PET-MAD-S 1.6 (machine-learned potential) gives KTlZn2F6 (Fm-3m) a volume per atom of 13.6 Å^3/atom.
HSE predicts that Fr2MoAuI6 (Fm-3m) has a volume per atom of 40.4 Å^3/atom.
r²SCAN predicts that In4LiI5 (R-3m) (lattice fixed to that of Ag4LiI5) has a mean nearest-neighbour (NN) spacing of 3.027 Å and a ⟨d_NN⟩ (In site, 6-fold coordination) of 3.116 Å.
DFT-LDA gives Ti2CP (P63/mmc) a formation energy of -1.12 eV atom⁻¹.
r²SCAN predicts that Hf4PtPd (P4/mmm) has an a of 3.289 Å, a length of lattice vector c of 10.69 Å, a density ρ of 14.59 g cm⁻³ and a mean nearest-neighbour (NN) spacing of 2.871 Å.
HSE gives manganese thiochromite (P-1) (remark: doubtful) a net magnetic moment μ of 0.00 Bohr magnetons per atom. As measured, MnCr2S4 (spinel, Fd-3m) has a saturation moment per atom of 0.186 μB (low temperature, canted Mn sublattice).
HSEsol gives V3Se2 (I4/mmm) a calculated band-gap energy of 0.00 eV.
GGA-PBEsol predicts that Li2InBS4 (I-4) (remark: without LO-TO splitting) has a maximum zone-center phonon frequency (no LO-TO splitting) of 632 cm⁻¹.